r2SCAN gives WTi5C6 [No. 187] an atomic volume of 10.7 Å3/atom.
r²SCAN+D3(BJ) gives ZrTiVS6 [No. 8] a calculated density of 3.537 g cm⁻³, an average nearest-neighbour interatomic distance of 2.388 Å, a length of lattice vector a of 12.92 Å, a b-axis length of 3.510 Å, a c lattice constant of 8.252 Å and a lattice parameter β (conventional cell) of 106.3 degrees.
PBEsol predicts that MgBeGeSiAs4 [No. 82] has an electron effective mass m* of 0.30 m_0.
PBEsol gives Si [No. 206] (+1% biaxial strain in the (110) plane) a strain energy per atom of 2.188 meV per atom and a direction-averaged in-plane stress σ_ip (positive for tension) of 1.986 GPa.
r²SCAN+D3(BJ) gives SnPtS2Se2 [No. 12] (-1.6% uniaxial strain along [001]) a length of lattice vector a of 13.40 Å, a b-axis length of 3.682 Å, a c lattice constant of 6.244 Å, a calculated density of 6.420 g cm⁻³, an average nearest-neighbour interatomic distance of 2.470 Å and a shortest S–neighbor distance in the first coordination shell of 2.412 Å.
PBEsol gives Hf2MgN [No. 63] a wavenumber of the lowest-lying optical phonon at the Brillouin zone centre (negative if imaginary) of 58.32 cm^-1.
optB86b-vdW gives ordered YSc0.5In0.5N2 [No. 123] (+3% biaxial strain in the (001) plane) an atomic volume of 14.0 Å3/atom.
PBEsol gives Cs2MgPbS4 [I-42m] a theoretical minimum direct band gap of 1.483 eV.
WC predicts that PtPd3 [P-6m2] (on the lattice of PtAu3) has a DOS near E_F (about ±0.2 eV) of 2.533 states/eV per atom and an average v_F of 2.174 10⁵ m/s.
MS1 gives Zr2TiZn [No. 123] a DOS near E_F (about ±0.2 eV) of 1.103 states/eV per atom and an average v_F of 2.651 10⁵ m/s.
PBEsol predicts that ordered ZnS0.75Te0.125Se0.125 [No. 6] has a theoretical electronic band gap of 1.70 eV.
HISS gives Fe4Al3Si [P4/mmm] (remark: without LO-TO splitting) a highest-frequency Γ mode without LO–TO splitting of 440 cm^-1.
PBEsol predicts that HfZrO [No. 156] (+2.4% shear strain between [0001] and [1-100]) (remark: doubtful: the k-mesh, or the interpolation on it, may be too coarse) has an electron-phonon resistivity at 300 K of 24.6 μΩ-cm.
r2SCAN predicts that V4WC4 [No. 87] has an atomic volume of 10.0 Å3/atom.
PBEsol gives SrMg5Bi4 [No. 164] an atomic volume of 29.4 Å3/atom.
WC gives Pt4Au [No. 12] a DOS near E_F (about ±0.2 eV) of 1.450 states/eV per atom.